Calculated properties

Within PBEsol, Zr4CuPd3Al4 (space group P2/m) (remark: doubtful: the cells may be in different spin or electronic states, so their differences needn't come from the stated change) is found to have an alloy formation enthalpy from the Imma parent compounds ZrCuAl and ZrPdAl of 3.214 meV per atom.